Computed values

* GaS monolayer, free-standing, with one top-side S point vacancy and one Cu atom, at its most stable site: r2SCAN+rVV10 height above the sheet's mid-plane 0.21 Å, Bader charge of Cu -0.19 e, Hirshfeld moment of Cu 0.11 μB, net spin moment 1 μB, shortest Cu-Ga distance 2.29 Å, shortest Cu-S distance 2.46 Å
* pristine Ru(0001), HfCl4 adsorbed on a full inhibitor layer of N,N-dimethylaniline (bound by PhNMe2 → C8H10N* + ½ H2; 1.9 per nm²), in-plane cell area 1.57 nm²: transition-state theory on r2SCAN+rVV10 (remark: not checked against measurements; with estimated vibrations) Arrhenius activation energy of molecular desorption (250 °C) 0.58 eV, log10 of the prefactor of molecular desorption in s⁻¹ (250 °C) 16.5, log10 of the rate constant of molecular desorption in s⁻¹ (150 °C) 9.5, log10 of the rate constant of molecular desorption in s⁻¹ (250 °C) 10.9, log10 of the rate constant of molecular desorption in s⁻¹ (350 °C) 11.7
* amorphous oxide of Ga and Zn in the atomic ratio 1:1, O atom (neighbours Ga at 1.81 Å (which has 4 O), Ga at 1.83 Å (4 O), Zn at 2.04 Å (4 O); 2.28 Å from the defect) at an O vacancy (charge +2; the missing O was bonded to 1 Ga and 3 Zn; nearest metals Zn at 2.0 Å, Zn at 2.3 Å, Zn at 2.5 Å, Ga at 3.2 Å and Ga at 3.2 Å): HSE06 on r2SCAN geometries (remark: such values missed their lab check; a learned potential made the glass; includes a lasting rearrangement of the glass) quadrupole coupling C_Q of ¹⁷O 5.87 MHz, field-gradient asymmetry η 0.56
* Cu2O(100) with 5.6 bridging OH per nm² (a model of copper's native oxide), MoOCl4 adsorbed, 1.43 nm² cell: transition-state theory on rev-vdW-DF2//r2SCAN+rVV10 (remark: not checked against measurements; an electron probably moves on adsorption) Arrhenius activation energy of molecular desorption (250 °C) 1.97 eV, log10 of the rate constant of molecular desorption in s⁻¹ (150 °C) -6.4, log10 of the rate constant of molecular desorption in s⁻¹ (250 °C) -1.9, log10 of the rate constant of molecular desorption in s⁻¹ (350 °C) 1.1, log10 of the rate constant of molecular desorption in s⁻¹ (450 °C) 3.3